Simulation summary

Within HSE06, a Ga vacancy near the interface of SiO2 on GaN(1-100) (0.6 Å into the GaN from interface 2, at a site bonded to 3 N + 1 O) (remark: one site in one model; the carrier is trapped on other atoms nearby) is found to have a net spin moment (charge state +2) of 1 μB, a shortest distance across the vacancy, N-N (charge state +2) of 1.09 Å and a largest Hirshfeld spin of one atom, on Ga (charge state +2) of 0.24 μB. one F atom on suspended monolayer hexagonal BN with a single B vacancy, its 3 rim atoms substituted with O (saddle-point configuration for penetration) was studied in rev-vdW-DF2 on r²SCAN+rVV10 geometries (remark: bonds of the sheet break open), where its net spin moment equals 1 μB. O_i near the a-Al2O3/a-InGa3Zn2O8 interface (1.9 Å into the amorphous InGa3Zn2O8 from interface 1, bonded to 2 Ga + 1 Zn at charge +1, bonded to 1 Ga + 1 In + 1 Zn at charge -2) was studied in HSE06 (remark: one site in one model; its depth differs with its charge), where its net spin moment (charge state -1) equals 1 μB, its length of the O atom's shortest bond, to Ga (charge state -1) equals 1.873 Å, its intrinsic atomic orbital (IAO) charge of the O atom (charge state -1) equals -0.71 e and its largest Hirshfeld spin of one atom, on O (charge state -1) equals 0.46 μB. Within HSE06, N-vacancy defect near the interface between Si3N4 and Si(111) (at a depth of 0.8 Å in amorphous Si3N4 from interface 1, 3-fold coordinated by Si) (remark: one site in one model) is found to have a net spin moment (charge state 0) of 1 μB, a shortest distance across the vacancy, Si-Si (charge state 0) of 2.44 Å and a largest Hirshfeld spin of one atom, on Si (charge state 0) of 0.18 μB. Within HSE06, V_Si near the interface of HfO2-capped SiO2 on Si(110) (Si side of interface 1 (upper Si(110) face adjoining SiO2), depth 6.5 Å, site with 4 Si neighbors) (remark: one site in one model) is found to have a net spin moment (charge state -2) of 0.00 μB and a shortest distance across the vacancy, Si-Si (charge state -2) of 2.56 Å. a vacant Si site near the interface of SiO2 on 4H-SiC(1-100) (in 4H-SiC, d = 3.8 Å from interface 2, site CN = 4 (C)) was studied in HSE06 (remark: one site in one model), where its net spin moment (charge state -1) equals 3 μB, its shortest distance across the vacancy, C-C (charge state -1) equals 3.34 Å and its largest Hirshfeld spin of one atom, on C (charge state -1) equals 0.51 μB. N on O's site near the interface of amorphous Al2O3 on amorphous InGaZnO4 (2.7 Å into the amorphous InGaZnO4 from interface 2, at a site bonded to 1 Ga + 2 In + 1 Zn) was studied in HSE06 (remark: one site in one model), where its net spin moment (charge state +2) equals 1 μB, its length of the N atom's shortest bond, to O (charge state +2) equals 1.329 Å, its intrinsic atomic orbital (IAO) charge of the N atom (charge state +2) equals -0.26 e and its largest Hirshfeld spin of one atom, on N (charge state +2) equals 0.64 μB. an O vacancy in the interfacial region of orthorhombic HfO2(100) on amorphous SiO2 (4.5 Å into orthorhombic HfO2 from interface 1, site bonded to 3 Hf) was studied in HSE06 (remark: one site in one model), where its net spin moment (charge state 0) equals 0.00 μB and its shortest distance across the vacancy, Hf-Hf (charge state 0) equals 3.46 Å. Ga on Al's site near the interface of Al2O3 on Al0.25Ga0.75N(0001) (4.8 Å into the amorphous Al2O3 from interface 1, the Ga face, (0001), of Al0.25Ga0.75N against Al2O3, at a site bonded to 4 O) was studied in HSE06 (remark: one site in one model), where its net spin moment (charge state 0) equals 0.00 μB, its length of the Ga atom's shortest bond, to O (charge state 0) equals 1.812 Å and its intrinsic atomic orbital (IAO) charge of the Ga atom (charge state 0) equals 1.19 e. Within HSE06, a (V_O + 2F) defect near the interface of Al2O3 with the In0.5Ga0.5As(110) substrate (in amorphous Al2O3, 0.3 Å from interface 1, where Al2O3 meets the top (110) surface of In0.5Ga0.5As) (remark: one site in one model) is found to have a net spin moment (charge state 0) of 0.00 μB. Ge substituting for the Ga of a Ga dangling bond with three N back-bonds near the interface of Si3N4 on the polar faces of Al0.25Ga0.75N (Al0.25Ga0.75N side of interface 1 with Si3N4 (Al0.25Ga0.75N(0001), metal polarity), distance 0.6 Å) was studied in HSE06 (remark: one site in one model), where its net spin moment (charge state 0) equals 0.00 μB, its length of the Ge atom's shortest bond, to N (charge state 0) equals 2.018 Å and its intrinsic atomic orbital (IAO) charge of the Ge atom (charge state 0) equals 0.61 e. Within HSE06, V_N defect in the interface region of a-Al2O3 on a-Si3N4 (at a depth of 5.2 Å in amorphous Si3N4 from interface 2, 3-fold coordinated by Si) (remark: one site in one model) is found to have a net spin moment (charge state +1) of 0.00 μB and a shortest distance across the vacancy, Si-Si (charge state +1) of 2.59 Å. interstitial O near the interface of orthorhombic Hf0.5Zr0.5O2(100) on amorphous SiO2 (0.1 Å into the orthorhombic Hf0.5Zr0.5O2 from interface 1, bonded to 2 Hf + 1 Zr at charge +1, bonded to 1 Hf + 1 Si + 1 Zr at charge -2) was studied in HSE06 (remark: one site in one model; the defect moves or rebonds away from this site), where its net spin moment (charge state -2) equals 0.00 μB, its length of the O atom's shortest bond, to Si (charge state -2) equals 1.631 Å and its intrinsic atomic orbital (IAO) charge of the O atom (charge state -2) equals -0.83 e. H_i close to the Ge(001)–Al2O3 boundary (6.8 Å into the Ge from interface 2, lower (001) face of Ge against Al2O3, bonded to 2 Ge at charge +1 and to 1 Ge at charge -1) was studied in HSE06 (remark: one site in one model), where its net spin moment (charge state 0) equals 1 μB, its length of the H atom's shortest bond, to Ge (charge state 0) equals 1.679 Å, its intrinsic atomic orbital (IAO) charge of the H atom (charge state 0) equals -0.07 e and its largest Hirshfeld spin of one atom, on Ge (charge state 0) equals 0.20 μB. a Ga dangling bond (backed by three N) with added SH near the interface of HfO2 on GaN(0001) (interface 1 (HfO2 on Ga-polar GaN(0001)), 0.7 Å into the GaN) was studied in HSE06 (remark: one site in one model; the passivant also bonds to other atoms; its depth differs with its charge), where its net spin moment (charge state +2) equals 0.00 μB. Within HSE06, V_In close to the interface of HfO2 and In-terminated InAs(001) (6.7 Å into the InAs from interface 2, the lower cation-terminated (001) face of InAs against HfO2, at a site bonded to 4 As) (remark: one site in one model; the defect moves or rebonds away from this site) is found to have a net spin moment (charge state +1) of 0.00 μB and a shortest distance across the vacancy, As-As (charge state +1) of 2.48 Å. Within HSE06, an O vacancy with added NH near the interface of amorphous SiO2 on amorphous InGaZnO4 (0.3 Å into the amorphous SiO2 from interface 1) (remark: one site in one model; the passivant doesn't stay bonded at the defect) is found to have a net spin moment (charge state +4) of 2 μB and a largest Hirshfeld spin of one atom, on O (charge state +4) of 0.87 μB. Within r²SCAN+rVV10, an isolated F atom on unsupported graphene with a DV defect (at its landing site) (remark: the spin state depends on the k-mesh) is found to have a net spin moment of 0.00 μB. interstitial H near the interfaces of Hf0.5Zr0.5O2 over SiO2 on Si(001) (within the amorphous SiO2 layer, 0.7 Å from its boundary with the upper (001) face of Si (interface 1), q = +1: bound to 2 Si, q = -1: bound to 1 Si) was studied in HSE06 (remark: one site in one model; its depth differs with its charge), where its net spin moment (charge state +1) equals 0.00 μB, its length of the H atom's shortest bond, to Si (charge state +1) equals 1.576 Å and its intrinsic atomic orbital (IAO) charge of the H atom (charge state +1) equals -0.17 e. Within HSE06, interstitial H near the interface of SiO2 on Si0.5Ge0.5(001) strained to Si (0.6 Å into the amorphous SiO2 from interface 1, bonded to 1 Si at charge +1, bonded to 1 Si at charge -1) (remark: one site in one model) is found to have a net spin moment (charge state +1) of 0.00 μB, a length of the H atom's shortest bond, to Si (charge state +1) of 1.465 Å and an intrinsic atomic orbital (IAO) charge of the H atom (charge state +1) of -0.11 e. a Ga vacancy near the interface of pseudomorphic Al0.25Ga0.75N on GaN(0001) (1.6 Å into the Al0.25Ga0.75N from interface 1, the Ga face, (0001), of GaN against Al0.25Ga0.75N, at a site bonded to 4 N) was studied in HSE06 (remark: one site in one model; the defect moves or rebonds away from this site), where its net spin moment (charge state +3) equals 0.00 μB and its shortest distance across the vacancy, N-N (charge state +3) equals 1.26 Å. Within HSE06, a regular Si-Si bond with added Cl near the interface of Si4O5N2 on Si(001) (1.0 angstroms inside the silicon from interface 1) (remark: one site in one model; the passivant doesn't stay bonded at the defect) is found to have a net spin moment (charge state -1) of 0.00 μB and an intrinsic atomic orbital (IAO) charge of the Cl atom (charge state -1) of -0.54 e. Within HSE06, an interfacial O-vacancy–NH complex at the amorphous Al2O3/β-Ga2O3(-201) interface (1.1 Å inside β-phase Ga2O3 from interface #1) (remark: one site in one model; the passivant doesn't stay bonded at the defect) is found to have a net spin moment (charge state +2) of 0.00 μB. Within HSE06, O_i near the a-Al2O3/a-InGaZn4O7 interface (in a-InGaZn4O7, 6.7 Å from interface 1, bonded to 2 O when q = +2 and to 1 Ga + 1 In + 2 Zn when q = -2) (remark: one site in one model) is found to have a net spin moment (charge state -2) of 0.00 μB, a length of the O atom's shortest bond, to Ga (charge state -2) of 1.915 Å and an intrinsic atomic orbital (IAO) charge of the O atom (charge state -2) of -1.04 e.